crystal & symmetry & case & functional & remark & result \\
\hline
bare, unpassivated amorphous HfO2 & - & surface O atom (bonded to H and 2 Hf; 0.4 Å below the adsorbate-free surface's top heavy atom) beside reacted HF (split into F (on Hf) and H (on O)), adsorption density 0.84 nm⁻² & PBEsol ΔSCF on r2SCAN+rVV10 geometries & its lab check passed, but had no case like this; one small patch, and a learned potential made the glass; other products may be lower & core-level O 1s binding energy (from the vacuum level of the adsorbate-free surface, calibrated to one measured line) 537.33 eV; core-level O 1s binding-energy shift (relative to the substrate's own line) 1.56 eV \\
GeS2 in the amorphous state & - & reaction S-S + CH3OH → S-OCH3 + H-S of one molecule with one S-S bond, at one 2.06 Å bond picked for a low product, with the attacked S bonded to 1 S and 1 Ge, and the leaving S to 1 S and 1 Ge at an angle of 95° to the bond, at the transition state & r2SCAN+rVV10 & a learned potential made the glass; the highest of 2 saddles & imaginary wavenumber with the rest of the glass held still 686 cm-1; distance from the attacked S to the leaving S 2.08 Å; distance from the attacked S to the molecule's O 2.34 Å; distance from the molecule's O to the transferred H 1.93 Å; distance from the leaving S to the transferred H 1.40 Å \\
amorphous Ga2O3 & - & O atom (bonded to 3 Ga; 2.34 Å from the defect) at an O vacancy with one H 3.0 Å away (charge -1; as H on metal; the missing O was bonded to 3 Ga; the metals nearest to the vacant site are Ga at 1.5 Å, Ga at 1.8 Å, Ga at 2.3 Å, Ga at 3.2 Å and Ga at 3.5 Å) & r²SCAN & such values missed their lab check; a learned potential made the glass; metals trap two of the electrons & quadrupole coupling C_Q of ¹⁷O 6.36 MHz; field-gradient asymmetry η 0.09 \\
gas-phase reaction Zr(CH3O)Cl3 + CH3OH → Zr(CH3O)2Cl2 + HCl & - & - & PBE0-D3(BJ)//ωB97X-D3(BJ) & the same calculation in ωB97M-V missed its lab check on transition metals' reaction enthalpies & reaction enthalpy at 298 K 12.5 kJ/mol \\
AlH2(hfac) adsorbed on Al/Cu-terminated θ-CuAl2(101) & - & hfac: hexafluoroacetylacetonate & rev-vdW-DF2 & this method missed its lab check on binding energies & harmonic free energy of adsorption at 10 Pa (200 °C) -0.53 eV; harmonic free energy of adsorption at 10 Pa (300 °C) -0.22 eV; harmonic free energy of adsorption at 10 Pa (400 °C) 0.08 eV \\
gaseous Mo(cod)(CO)2 & - & name: dicarbonyl(1,5-cyclooctadiene)molybdenum & G0W0@ωB97X-D3(BJ)//ωB97X-D3(BJ) & not checked against measurements & binding energy of occupied level 7 (counted from the highest, with levels of like energy grouped) 11.8 eV; binding energy of occupied level 8 (counted from the highest, with levels of like energy grouped) 12.2 eV; binding energy of occupied level 9 (counted from the highest, with levels of like energy grouped) 12.7 eV; binding energy of occupied level 10 (counted from the highest, with levels of like energy grouped) 12.9 eV; binding energy of occupied level 11 (counted from the highest, with levels of like energy grouped) 13.4 eV; binding energy of occupied level 12 (counted from the highest, with levels of like energy grouped) 14.0 eV \\
fully H-covered Si(111) (one terminal H per top Si) & - & surface Si atom (bonded to 3 Si, and to S of the adsorbate; level with the adsorbate-free surface's top heavy atom) beside reacted atomic S (turned into SH (with H from the slab, on Si)), adsorption density 0.87 nm⁻² & r2SCAN on r2SCAN+rVV10 geometries & other products may be lower & Bader charge of Si (ground state) 0.50 e; Bader charge of Si (with the core hole, counting its charge) -0.84 e \\
alpha-Al2O3 & R-3c & C on Al's site next to Cl on O's site, charge 0, atom: Cl with 1 C at 2.01 Å and 3 Al at 2.18 to 2.37 Å, part of the defect & r²SCAN & - & Bader charge of Cl (ground state) -0.69 e \\
Q³ α-cristobalite SiO2(101) surface (4.9 SiOH nm⁻²) & - & band of the antisymmetric deformation of CH3 bonded to C (6 modes per cell) at the reacting site after the step O-HfCl3* + tBuOH → O-HfCl2(OtBu)* + HCl (earlier: HfCl4 binds at O-H and loses Cl as HCl), in-plane cell area of 1.6 nm² & rev-vdW-DF2 & such values missed their lab check in r2SCAN+rVV10; the product may have lower forms & harmonic wavenumber (intensity-weighted mean) 1451 cm-1 \\
rock-salt magnesia & - & cadmium substitutional on magnesium, charge +1, spin 1/2, about D2h symmetry, nucleus: O with 6 Mg at 2.09 to 2.12 Å, 2.94 Å from the atom with the most spin, mean of 4 alike & DD-PBE0 on HSE06 geometries & - & isotropic ¹⁷O hyperfine coupling a -0.66 MHz; axial ¹⁷O hyperfine coupling b (A∥ = a + 2b) -1.46 MHz; quadrupole coupling eQVzz/h of ¹⁷O 0.15 MHz; net spin on the atom (in its Voronoi cell) 0.008 electrons \\
cubic yttrium(III) oxide & Ia-3 & aluminum substitutional on yttrium complexed with a nitrogen substitutional on oxygen, charge +4, C1 symmetry, local vibrational mode: the 6th highest of 6 & r²SCAN & its lab check passed, but had no case like this & harmonic wavenumber 691 cm-1; harmonic wavenumber (¹⁵N in place of ¹⁴N at the defect's N) 688 cm-1 \\
Si3N4 on polar-face GaN & - & Ga atom (bonded to 3 N at 1.96 to 2.09 Å and 1 Ga at 2.65 Å; 1.8 Å from the defect's centre; 6.2 Å into the GaN from the interface at the Ga face (0001) of GaN) at an N vacancy (charge -1; 6.0 Å into the GaN from the interface at the N face (000-1) of GaN) in a stack & PBEsol ΔSCF on HSE06 geometries & atoms' shifts narrowly missed their lab check; one small model of the interface & core-level Ga 2p binding-energy shift (relative to the mean line inside the GaN without the defect) -0.75 eV; initial-state part of the Ga 2p shift (relative to the mean line inside the GaN without the defect) -0.27 eV; final-state (screening) part of the Ga 2p shift (relative to the mean line inside the GaN without the defect) -0.48 eV \\
bare Cu(111) & - & Hf atom (bonded to 4 N, and to Cu of the surface) of intact adsorbed Hf(NEtMe)4, coverage 0.67 per nm² & RPBE ΔSCF on r2SCAN+rVV10 geometries & not checked against measurements; less sure for a transition metal in a compound & core-level Hf 4f7/2 binding-energy shift (relative to Hf bonded to 4 N in gaseous Hf(NEtMe)4, after adding the adsorbate-free surface's work function) 0.15 eV \\
diffusion of subsurface F toward the Al-terminated Al3Ti(110) surface & - & 4 F* per cell, areal density 5.7 nm⁻², weakest-binding F emerging from its minimum-energy site ≤ 2.15 Å deep to its minimum-energy surface site, other F* staying adsorbed & rev-vdW-DF2 + harmonic transition-state theory & not checked against measurements; a lower route may have been missed & log10 of the rate constant in s⁻¹ (200 °C) 0.0; log10 of the rate constant in s⁻¹ (300 °C) 2.2; log10 of the rate constant in s⁻¹ (400 °C) 3.7 \\
B interstitial located at the Sigma 11 (113)[1-10] symmetric tilt boundary in fluorite CoSi2 & - & one impurity atom per 0.94 nm² & PBEsol & not checked against measurements; it's nearly two separate defects in one place; on the faces it's nearly two separate defects; the fracture surfaces are metastable; may depend strongly on the coverage; a host atom has crossed to the other face & Rice-Wang change in the work of separation per solute atom (negative if embrittling) (solute left where the cleavage finds it) 0.41 eV \\
B out-diffusion at the stepped Ir(211) surface & - & boron at 1.4 atoms per nm², moving from its lowest energy minimum at depths of 2.15 to 4.3 Å to its lowest at depths up to 2.15 Å & r2SCAN+rVV10 on rescaled rev-vdW-DF2 geometries & not checked against measurements & overall barrier (without zero-point energy) 1.68 eV \\
capacitor at V = 0 (film: wurtzite Ga0.67Sc0.33N (0001), both electrodes: VN (111) with N termination) & - & 8 cation layers, ordered alloy whose minority cations form zigzag chains, rocksalt VN pseudomorphic to the film, single ferroelectric domain, abrupt junctions & r2SCAN+rVV10 & not checked against measurements; an electrode reconstructed & out-of-plane electric field in the film (negative if it opposes the polarization) -2.0 MV/cm \\
short-circuited Pt(111)/wurtzite Al0.67Sc0.33N(0001)/Pt(111) capacitor & - & 8 cation planes thick, ordered alloy with zigzag chains of the rarer cation, fcc Pt strained to fit the film, single domain, with 1/3 O added for each outermost cation at its top interface, polarized away from the top interface, at the interface that the polarization points away from & r2SCAN+rVV10 & not checked against measurements; an interface reacted & areal density of N-N bonds 3.6 per nm²; shortest length of N-N bonds 1.40 Å; mean length of N-N bonds 1.40 Å \\
N-vacancy center plus extra H in the near-interface region of the Si2N2O/Si(001) structure & - & 0.2 Å from interface 1 on the Si side & HISS & one site in one model; the defect moves or rebonds away from this site; includes a wider rearrangement of the stack; not checked against measurements & binding energy (positive if bound) relative to a free H atom (charge 0 before and after) 3.13 eV; binding energy (positive if bound) relative to a free H atom (Fermi level at the VBM of Si) 2.32 eV; binding energy (positive if bound) relative to a free H atom (Fermi level at mid-gap of Si) 3.03 eV; binding energy (positive if bound) relative to a free H atom (Fermi level at the CBM of Si) 2.80 eV \\
α-Ga2O3 (R-3c) with Sb/(Sb+Ga) = 3.12% (1.3×10²¹ cm⁻³) & - & periodic dopants in charge state q = 0, undoped lattice parameters from r2SCAN, w/o SOC & TASK on r2SCAN geometries & not checked against measurements; the conduction band edge is ill-defined & shift on doping of the lowest level into which the conduction band edge splits -1.868 eV; spectral weight of the lowest level into which the conduction band edge splits 22 %; shift on doping of the second-lowest level into which the conduction band edge splits 0.320 eV; spectral weight of the second-lowest level into which the conduction band edge splits 77 % \\
single interstitial Na atom in a-GeS2 & - & Fermi level in the centre of the gap & HSE06 on r2SCAN geometries & not checked against measurements; a learned potential made the glass; the cell was lower at charge 0, which isn't counted; the guest binds to a flaw of the glass in some cells & most stable charge state 1 e \\
interstitial H in amorphous In-Mg-Zn oxide (In:Mg:Zn = 3:1:2) & - & Fermi level at the conduction band minimum, against ½H2 & r²SCAN & a learned potential made the glass; not checked against measurements & standard deviation over sites of the formation energy (charge +1) 0.23 eV; standard deviation over sites of the formation energy (charge -1, counting only the hydride at -1) 0.33 eV \\
solid B3N3Cl6 (SMILES ClB1N(Cl)B(Cl)N(Cl)B(Cl)N1Cl) & - & molecular crystal, space group R3, 1 formula unit per primitive cell & rev-vdW-DF2 & this method missed its lab check on differences between like compounds & change in zero-point energy on sublimation -2.6 kJ/mol \\
clean Mo(110) & - & band of the C-H stretch of CH3 bonded to Mo and Si (the 3rd highest in wavenumber of 3 such; one mode per cell) at the reacting site before the step F* + SiMe3* → SiMe3F (earlier: SiMe3F dissociates at its bond to F), in-plane cell area of 1.1 nm² & r2SCAN+rVV10 & such values missed their lab check in r2SCAN+rVV10 & harmonic wavenumber 2600 cm-1; anharmonic wavenumber (Morse estimate) 2470 cm-1; harmonic wavenumber with D in place of H 1899 cm-1 \\